{"compound": "Mn2Te3Se", "space_group": "Pm", "method": "r2SCAN+rVV10", "⟨q_Bader⟩(Mn) [e]": 0.93, "⟨q_Bader⟩(Te) [e]": -0.38, "⟨q_Bader⟩(Se) [e]": -0.72}
{"compound": "hexagonal Ga6Mg2Ca", "space_group": "P6/mmm", "method": "r²SCAN", "⟨q_Bader⟩(Ca) [e]": 1.32, "⟨q_Bader⟩(Mg) [e]": 1.55, "⟨q_Bader⟩(Ga) [e]": -0.73}